First-principles data

r2SCAN+D3(BJ) gives WVS2Se2 (space group P3m1) an electronic DOS in a window of about ±0.4 eV centered on the Fermi energy of 0.183 states/eV per atom, an electron spin polarization in an energy window around EF of -43.16 % and a max. atomic spin moment ms of 1.035 μB.
LAK gives AlInO3 (space group C2/m, #12) (remark: doubtful: it includes the strain energy of another functional's geometry) a formation enthalpy of -2.66 eV atom⁻¹.
DFT-LDA gives Zr3HfO8 (space group P-4m2, #115) a theoretical width of the largest electronic gap close to EF of 3.950 eV and a theoretical gap between the highest occupied and lowest unoccupied levels of 3.950 eV.
revTPSS gives Al2Sc2YN5 (space group C2/m, #12) (remark: doubtful: it includes the strain energy of another functional's geometry) an YSc4N5–YAl4N5 mixing energy (I4/m endmembers as reference) of 72.33 meV/atom.
PET-MAD-S 1.6+D3(BJ) (machine-learned potential) predicts that an atomically thin sheet of BiCdO2Cl (space group P21/m, #11) (2 monolayers) has a cleavage energy Ecl of 1.01 J/m2.
r2SCAN+D3(BJ) predicts that Sb4Se5S (space group Pmn21) has a directional harmonic mean hole mass ⟨1/mh*⟩⁻¹ of 0.867 m₀.
In the lab, Si0.5Ge0.5 (alloy, amorphous) shows an optical gap of 1.43 eV (film, hydrogenated a-Si,Ge:H, about 50 at.% Ge, magnetron sputtered, Tauc plot). GGA-PBE predicts that a zinc-blende SiGe(110) slab (space group F-43m, #216) (slab thickness 3.9 Å, H-passivated) has a theoretical band gap of 2.16 eV.
PET-OMat-S (machine-learned potential) predicts that NbTe4 (space group P4/mcc, #124) has a second-order elastic constant C44 of 10.30 GPa, a Poisson's ratio (Hill) of 0.298, a longitudinal sound velocity vl (polycrystalline) of 2.552 km s⁻¹, a vt (polycrystal) of 1.368 km s⁻¹ and a Debye characteristic temperature from elastic data of 146.4 K.